* W_Ga-H complex near the a-SiO2/a-InGaZnO4 interface, 6.1 Å into the a-InGaZnO4 from interface 1: HSE (remark: one site in one model; includes a wider rearrangement of the stack; not checked against measurements) energy gain on capture of a free H atom (positive if bound) without change of the charge state +2 2.37 eV
* diamond cubic Si [Fd-3m], Ge on Si's site next to interstitial N, charge +1, Cs symmetry, local vibrational mode: the 2nd highest of 2: HSE06 at r²SCAN's lattice harmonic frequency calculated in the 64-atom host supercell with one k-point 836 cm^-1
* bare TiN(100) slab, reaction MoCl5 → MoCl5* (between the inhibitors) at a full inhibitor layer of benzotriazole (bound by benzotriazole → C6H4N3* + ½ H2; 5.0 per nm²), less one molecule per cell,, A = 1.78 nm² per cell: rev-vdW-DF2//r²SCAN+rVV10 (remark: not checked against measurements; the top may be a constrained point on the way into the layer) transition-state energy referenced to the reactants at infinite separation 0.75 eV
* amorphous 2:3:1 indium-gallium-zinc oxide, Ga atom (neighbours O at 1.85, 1.86, 1.89 and 2.07 Å; H at 1.84 Å; nearest metal Zn at 2.94 Å; 1.84 Å from the defect) at an O vacancy holding one H (charge 0; as H on metal; the missing O was bonded to 1 In and 2 Ga; nearest metals In at 1.8 Å, Ga at 1.9 Å, Ga at 2.4 Å, Zn at 2.8 Å and In at 3.0 Å): r²SCAN (remark: not checked against measurements; a learned potential made the glass; this method's Ga and In couplings were 30 to 70% too small in two measured radicals; the isotropic part lacks core polarization; this form is never the stable one in HSE06) Ga-69 isotropic HFCC 179 MHz, ⁶⁹Ga hyperfine tensor eigenvalue closest to zero 159 MHz, intermediate-magnitude principal value of the ⁶⁹Ga hyperfine tensor 165 MHz, principal ⁶⁹Ga hyperfine coupling constant of largest magnitude 212 MHz
* aqueous-phase [TiF3(H2O)3], doublet state, octahedral geometry: ωB97M-V/SMD//B3LYP-D4 with no outer waters orbital energy of the HOMO -7.912 eV, energy of the lowest unoccupied molecular orbital (which may be diffuse) 0.557 eV, solvation energy from a continuum solvent model -165.4 kJ/mol, molecular dipole moment 8.23 D
* gas-phase negative ion formation via e⁻ + WO2F2 → WO2F⁻ + F: PBE0-D3(BJ)//ωB97X-D3(BJ) (remark: not checked against measurements) Eth (thermochemical, 0 K) 3.55 eV
* amorphous indium zinc oxide with an atomic In:Zn ratio of 1:3, Zn atom (bonded to 4 O at 1.93 to 2.12 Å), defect-free, melt-quenched sample 2: LAK on r²SCAN geometries (remark: such values missed their lab check; a learned potential made the glass) ⁶⁷Zn quadrupolar coupling constant C_Q 26.1 MHz
* bare Co(0001), full inhibitor layer of (dimethylamino)trimethylsilane (bound by SiMe3(NMe2) → SiC5H14N* + ½ H2), 1.47 nm² cell, 2.0 molecules per nm²: optB88-vdW//r²SCAN+rVV10 (remark: r2SCAN+rVV10 missed its lab check on layers' densities and losses) mean ΔEr per molecule -0.55 eV, energy change on re-adsorption of the most loosely bound inhibitor molecule -0.51 eV
* single H2O molecule on pristine unsupported hexagonal BL SiO2: transition-state theory on rev-vdW-DF2 on r²SCAN+rVV10 geometries (remark: not checked against measurements; rough, by a factor of ten or more; no tunnelling) log10 of the permeation rate per pore in s⁻¹ from the gas at 1 bar and 25 °C -0.2, log10 of the permeation rate per pore in s⁻¹ from the gas at 1 bar and 400 °C 2.6
* loss of one F atom from adsorbed SiH2F to the Ni/Si-terminated NiSi(111) surface, leaving SiH2* and F*: rev-vdW-DF2 (remark: this method missed its lab check) activation energy (Ea) relative to the adsorbed reactant state 0.56 eV
* the gas-phase dissociation Ga(SiH3)2 → Ga(SiH3) + SiH3: B2GP-PLYP-D3(BJ)//ωB97X-D3(BJ) (remark: not checked against measurements) bond dissociation energy D_0 1.48 eV
* gas-phase reaction OsCp2 → OsCp + Cp: a collision-limit estimate on PBE0-D3(BJ) (remark: not checked against measurements) log10 k∞ (s⁻¹), upper bound, 200 °C -48.8, log10 k∞ (s⁻¹), upper bound, 300 °C -36.5, log10 k∞ (s⁻¹), upper bound, 400 °C -27.8
* the aqueous equilibrium [Ge(HO2)(OH)4]⁻ + H2O ⇌ [Ge(HO2)(OH)5]²⁻ + H⁺, ligand, in any protonation state: peroxide: PBE0-D3(BJ)/SMD//B3LYP-D4 with 12 explicit outer waters (remark: the same calculation in ωB97M-V/SMD missed its lab check; the method's mean absolute error on like measurements is 2.2 log units) pKa value at 25 °C 10.1
* single Ir atom inserted into an amorphous SiCN:H network with 39 at.% H, lowest-energy site per supercell, averaged over supercells: HSE06 on r²SCAN geometries (remark: not checked against measurements; the glass is a bond-switching model) transition level ε(1+/3+) measured from the VBM 0.10 eV, transition level ε(0/1+) measured from the VBM 2.23 eV, transition level ε(1−/0) measured from the VBM 2.55 eV
* gas-phase reaction AlH2(OEt) → AlH3 + MeCHO: PBE0-D3(BJ) (remark: not checked against measurements) reaction enthalpy at 298 K 202.7 kJ/mol, reaction entropy at 298 K and 1 bar 140 J/(mol K)
* B1 magnesium monoxide, Ce dopant on a Mg site: HSE (remark: not checked against measurements) emission FWHM at 300 K for electron capture in charge state +2 0.82 eV
* Hf(NEtMe)4 adsorbed on amorphous Al2O3 with 7.2 OH per nm², molecularly adsorbed at 0.45 per nm²: ωB97M-V//r²SCAN+rVV10 (remark: not checked against measurements; one small patch, and a learned potential made the glass; the surface is metastable, as it has a lower form; at best metastable, as a reacted form is lower in r2SCAN+rVV10) Ead (negative values indicate attraction to the surface) -2.08 eV
* an isolated pair of neutral Si and Ag atoms, lowest electronic state found, relative to the separate atoms: scalar-relativistic CCSD(T) (remark: not checked against measurements; less sure, as one determinant describes the pair poorly) interaction potential at an internuclear distance of 0.8 Å 272.6 eV
* otherwise H-passivated 4H-SiC(0001) surface with bilayer-high steps, reaction H(g) + F* → HF(g) (abstraction by a radical) at a surface C atom at a step's edge, neighbouring C atom carrying H, lateral cell area 2.62 nm²: transition-state theory on ωB97M-V//r²SCAN+rVV10 (remark: r2SCAN+rVV10 missed its lab check on barriers; a barrierless path may exist) log₁₀ of the rate of crossing the barrier from the gas, per free site, in s⁻¹, at p = 1 Torr and T = 1100 °C 2.6, log₁₀ of the rate of crossing the barrier from the gas, per free site, in s⁻¹, at p = 1 Torr and T = 1350 °C 3.1, log₁₀ of the rate of crossing the barrier from the gas, per free site, in s⁻¹, at p = 1 Torr and T = 1600 °C 3.5
* Si36N22C28H54 model of a-SiCN:H at 39 at% H, reaction Si-C + H2O → Si-OH + H-C of one molecule with one Si-C bond, at the bond with the lowest TS energy found: PBE0-D3(BJ) on r²SCAN+rVV10 geometries (remark: barely checked against measurements; the glass is a bond-switching model; probably about 0.2 eV too low, to judge by coupled cluster on molecules) energy barrier relative to the most stable pre-reaction complex at the bond 0.98 eV
* Ta substituting for one Si atom at a depth of 3.1 Å in Si-terminated PtSi(011), unit cell with b < a < c: rev-vdW-DF2 vertical offset of Ta above the highest atoms of the clean substrate -2.80 Å, distance of Ta from the ideal lattice position 0.35 Å, Ta–Pt NN distance 2.52 Å, Ta–Si NN distance 2.99 Å, Bader effective charge of Ta 1.61 e, greatest distance moved by a host atom 0.50 Å
* CH3C(CH2)(CH3)NH2* dissociation to CH3C(CH2)2NH2* and H* on the Mo/N termination of β-Mo2N(001): RPBE//rev-vdW-DF2 activation energy (Ea) relative to the adsorbed reactant state 0.97 eV
* gas-phase dissociation GaMe2(StBu)⁻ → GaMe2⁻ + StBu: ωB97M-V//ωB97X-D3(BJ) (remark: not checked against measurements) fragmentation energy at 0 K 2.79 eV
* AlClI* -> AlCl* + I* on γ-TiAl(110) with Al termination: RPBE//rev-vdW-DF2 (remark: this method puts whole depositions too far uphill) energy change of the surface reaction, each species adsorbed on its own 0.12 eV